Calculated properties

Cu2Mg(PO4)2 [P1]; r²SCAN; mean Li half-cell voltage on discharge to 1.5 V: 2.93 V; lithium storage capacity with a lower cutoff voltage of 1.5 V: 412 mAh/g; ΔV/V_0 after Li uptake to a lower cutoff of 1.5 V: 26 %; maximum relative contribution of copper reduction to the capacity: 76 %
Cr2O3(AsO4) [P1], metal: Li, role: cathode; r²SCAN+U; mean Li half-cell voltage on discharge to 1.5 V: 3.53 V; lithium storage capacity with a lower cutoff voltage of 1.5 V: 392 mAh/g; ΔV/V_0 after Li uptake to a lower cutoff of 1.5 V: 10 %